DFT results

Formula; Space group; System; Theory; Remark; Result
antifluorite Mg2Sn; Fm-3m; interstitial Sn; HSE06 hybrid DFT; further charges may be stable; "double donor level (2+/+) above Ev 0.17 eV; double donor level (2+/+) below Ec 0.03 eV; donor level (+/0) above Ev 0.20 eV; donor level (+/0) below Ec 0.00 eV"
tetragonal ordered BeTe0.75Se0.25; P-4m2; Se vacancy; DD-RSH-CAM; -; "double donor level (2+/+) above Ev 1.59 eV; double donor level (2+/+) below Ec 1.31 eV; donor level (+/0) above Ev 1.80 eV; donor level (+/0) below Ec 1.11 eV; transition level (0/2−) above Ev 2.30 eV; transition level (0/2−) below Ec 0.60 eV"
1T-hafnium disulphide; -; Ta at the Hf position; r2SCAN+rVV10 with HSE06 band edges; -; "donor level (+/0) above Ev 1.39 eV; donor level (+/0) below Ec 0.47 eV"
orthorhombic NaLaGa4S8; Fddd; La antisite on the Ga site, site 32h at 0.09 0.3 0.25; HSE06 hybrid DFT; -; "double donor level (2+/+) above Ev 0.40 eV; double donor level (2+/+) below Ec 2.82 eV; donor level (+/0) above Ev 0.62 eV; donor level (+/0) below Ec 2.60 eV"
rhombohedral STO; R-3c; Li at the Sr position; r2SCAN with HSE06 band edges; By its imaginary polar vibration the perfect crystal would distort at 0 K, and these numbers are for the undistorted form; "transition level (+/−) above Ev 0.53 eV; transition level (+/−) below Ec 2.87 eV"
tetragonal CuMg2InS4; I-42m; Cu vacancy; DD-RSH-CAM; further charges may be stable; "acceptor level (0/−) above Ev 1.74 eV; acceptor level (0/−) below Ec 1.60 eV"
AgZn2InS4; I-42m; S vacancy; r2SCAN with HSE06 band edges; -; "transition level (2+/0) above Ev 0.78 eV; transition level (2+/0) below Ec 1.40 eV"
monoclinic AuAsOS; P21; F at the O position, site 2a at 0.08 -0.08 0.47; r2SCAN with HSE06 band edges; -; "donor level (+/0) above Ev 1.47 eV; donor level (+/0) below Ec 1.40 eV; acceptor level (0/−) above Ev 1.54 eV; acceptor level (0/−) below Ec 1.33 eV"
BaLaAgSe2S; Cmcm; S vacancy; HSE06 hybrid DFT; further charges may be stable; "double donor level (2+/+) above Ev 1.08 eV; double donor level (2+/+) below Ec 1.23 eV; donor level (+/0) above Ev 1.11 eV; donor level (+/0) below Ec 1.20 eV"
orthorhombic Ca3In2As4; Pnnm; As antisite on the In site; r2SCAN+rVV10 with HSE06 band edges; further charges may be stable; "donor level (+/0) above Ev 0.05 eV; donor level (+/0) below Ec 0.82 eV; transition level (0/2−) above Ev 0.86 eV; transition level (0/2−) below Ec 0.01 eV"
monoclinic Y5ScN6; C2/m; Mg at the Sc position; r2SCAN with HSE06 band edges; -; "acceptor level (0/−) above Ev 0.00 eV; acceptor level (0/−) below Ec 1.07 eV"
rhombohedral K2Zr(BO3)2; R-3m; N at the O position; HSE06 hybrid DFT; -; "acceptor level (0/−) above Ev 2.37 eV; acceptor level (0/−) below Ec 2.92 eV"